Mo (No. 229), randomly distributed Nb_Mo substitutional defects, 25.0 per 100 lattice sites, atoms at rest, averaged over directions
functional: LDA + Kubo-Greenwood on PBEsol geometries
residual resistivity ρ0: 4.6 μΩ·cm
residual resistivity per unit defect concentration: 0.18 μΩ cm per % of sites

Ir (No. 225), randomly distributed Mo_Ir substitutional defects, 2.9 per 100 lattice sites, atoms at rest, averaged over directions
functional: PBEsol + Kubo-Greenwood
remark: spin-orbit coupling, which is left out, would probably raise it
residual resistivity ρ0: 5.0 μΩ·cm
residual resistivity per unit defect concentration: 1.7 μΩ cm per % of sites

LaSi2 (lanthanum silicide) (No. 141), randomly distributed Si vacancies, 6.2 per 100 lattice sites, or 9% of the Si sites, atoms at rest, averaged over directions
functional: r2SCAN + Kubo-Greenwood on PBEsol geometries
remark: from only one cell
residual resistivity ρ0: 89.4 μΩ·cm
residual resistivity per unit defect concentration: 14 μΩ cm per % of sites

Al3Sc intermetallic (No. 221), randomly distributed Ag_Al substitutional defects, 12.0 per 100 lattice sites, or 16% of the Al sites, atoms at rest, averaged over directions
functional: r2SCAN + Kubo-Greenwood on PBEsol geometries
residual resistivity ρ0: 64.3 μΩ·cm
residual resistivity per unit defect concentration: 5.3 μΩ cm per % of sites

Al3Ti intermetallic (No. 139), antisite mixing between the sublattices, D022 structure, long-range order parameter 0.00, where 1 is ordered and 0 random, begun with parallel moments, atoms at rest, averaged over directions, two spin channels in parallel
functional: PBEsol + Kubo-Greenwood
remark: not checked against measurements; spin mixing could raise it; a cell changed shape, which a film might not allow; relaxed without spin
residual resistivity ρ0: 113 μΩ·cm

NiSi (nickel silicide) (No. 62), randomly distributed Hf_Si substitutional defects, 12.0 per 100 lattice sites, or 24% of the Si sites, atoms at rest, averaged over directions
functional: LDA + Kubo-Greenwood on PBEsol geometries
remark: the lattice partly rebuilt itself on relaxing; a cell changed shape, which a film might not allow; not fully relaxed
residual resistivity ρ0: 198 μΩ·cm
residual resistivity per unit defect concentration: 17 μΩ cm per % of sites

TiSi2 (titanium silicide) (No. 70), randomly distributed W_Ti substitutional defects, 2.9 per 100 lattice sites, or 9% of the Ti sites, atoms at rest, averaged over directions
functional: PBEsol + Kubo-Greenwood
remark: the extrapolation to zero broadening is over 20% unsure
residual resistivity ρ0: 16.4 μΩ·cm
residual resistivity per unit defect concentration: 5.7 μΩ cm per % of sites

Al (Fm-3m), randomly placed Mg atoms on Al sites, 25.0 per 100 lattice sites, atoms at rest, averaged over directions
functional: LDA + Kubo-Greenwood on PBEsol geometries
residual resistivity ρ0: 8.8 μΩ·cm
residual resistivity per unit defect concentration: 0.35 μΩ cm per % of sites

CuAl2 intermetallic (No. 140), randomly distributed Nb_Al substitutional defects, 2.9 per 100 lattice sites, or 4% of the Al sites, atoms at rest, averaged over directions
functional: PBEsol + Kubo-Greenwood
remark: many defects may have changed form on relaxing
residual resistivity ρ0: 43.2 μΩ·cm
residual resistivity per unit defect concentration: 15 μΩ cm per % of sites

NiAl intermetallic (No. 221), randomly distributed Ar_Al substitutional defects, 6.1 per 100 lattice sites, or 12% of the Al sites, atoms at rest, averaged over directions
functional: PBEsol + Kubo-Greenwood
remark: the lattice partly rebuilt itself on relaxing; a cell changed shape, which a film might not allow
residual resistivity ρ0: 71.9 μΩ·cm
residual resistivity per unit defect concentration: 12 μΩ cm per % of sites

Rh (No. 225), randomly distributed In_Rh substitutional defects, 2.9 per 100 lattice sites, atoms at rest, averaged over directions
functional: r2SCAN + Kubo-Greenwood on PBEsol geometries
residual resistivity ρ0: 9.5 μΩ·cm
residual resistivity per unit defect concentration: 3.3 μΩ cm per % of sites

W (No. 229), randomly distributed In_W substitutional defects, 3.0 per 100 lattice sites, atoms at rest, averaged over directions
functional: PBEsol + Kubo-Greenwood
remark: spin-orbit coupling, which is left out, would probably raise it
residual resistivity ρ0: 26.5 μΩ·cm
residual resistivity per unit defect concentration: 8.8 μΩ cm per % of sites